Task: estimate the r2SCAN result for BaVNiP2 (I-4m2).
Answer: site moments (V) 1.18 μB, site moments (Ni) -0.22 μB and site moments (P) -0.07 μB

Q: What does r2SCAN give for Ni5Ir (P-62m)?
A: The volume is 11.3 Å³/atom.

Q: What does r2SCAN give for AmGeF7 (P2_1)?
A: The distance to the next valence band of its spin is 0.00 eV.

Task: estimate the r2SCAN result for copper germanium selenide (Cu2GeSe3) (P31m).
Answer: interband ε2 (3 eV) 6.3 and interband ε2 (5 eV) 7.3

Task: estimate the r2SCAN+U result for Na2VCl6 (P2_1/c).
Answer: other spins edge below the valence band top 0.38 eV and other spins edge above the conduction band bottom 0.81 eV

Task: estimate the r2SCAN result for IrSi4P4 (P1).
Answer: states at the Fermi level per eV per atom of its element (Ir 5d) 0.52, states at the Fermi level per eV per atom of its element (Si 3p) 0.25 and states at the Fermi level per eV per atom of its element (P 3p) 0.16

Q: What does r2SCAN+U give for Ba2ScMoO6 (I4/mmm)?
A: The electrons per atom (filled shells, Ba 5p) is 5.9, the band centre from the valence band top (filled shells, Ba 5p) is -11.98 eV, the electrons per atom (filled shells, Sc 3d) is 1.2, the band centre from the valence band top (filled shells, Sc 3d) is -4.00 eV, the electrons per atom (filled shells, Mo 4d) is 3.5 and the band centre from the valence band top (filled shells, Mo 4d) is -4.94 eV.

Q: What does r2SCAN give for AgCo2Se4 (Fd-3m) (remark: metallic, and in good metals electrons carry most of the heat)?
A: The bulk over shear modulus is 3.85, the longitudinal sound speed is 4.30 km/s, the transverse sound speed is 1.89 km/s, the mean sound speed is 2.13 km/s, the Debye temperature is 238 K and the minimum lattice thermal conductivity is 0.63 W/(m K).

Task: estimate the r2SCAN result for IrCuB (Fdd2).
Answer: resistivity times mean free path along worst axis 48.3 ×10⁻¹⁶ Ω m²

Q: What does r2SCAN+rVV10 give for Sn6TeSe3S2 (C2/m)?
A: The bulk modulus is 40 GPa.

Q: What does r2SCAN+rVV10 give for Cs4HCl2F (P2/m)?
A: The energy above hull is 39 meV/atom, the cohesive energy is 3.06 eV/atom and the density is 3.77 g/cm³.

Q: What does r2SCAN give for Y3AgAl3Si2 (P-62m)?
A: The formation energy is -0.64 eV/atom.